When the neutral point defect Ru_{Fe} (next to 4 Fe and 4 Ru) in Fe2 Ga1 Ru1 (F4̄3m, no. 216) (32-atom cell) is calculated with r2SCAN meta-GGA, the N(E) within ~0.4 eV of E_F is 0.717 states/eV per atom, the spin polarisation near the Fermi level is -41.18 %, the total magnetic moment per cell is 46.58 μB and the largest on-site spin moment is 2.930 μB.